compound	space group	case	theory	volume per atom [Å³ per atom]
FeSi-type RuSi	P213	-1.5% biaxial strain in the (001) plane	LDA	13